Computed values

Formula & System & Method & Remark & E$_{seg}$ relative to a substitutional site in bulk Cu (negative if bound) [eV] \\
\hline
grain-boundary Cl in fcc Cu (Σ19 symmetric tilt, (331) plane, [1$\bar{1}$0] axis) & solute swapped for a Cu atom 2.3 Å from the plane of the boundary, one per 1.11 nm² of boundary area & r2SCAN & this method missed its lab check & -0.38 \\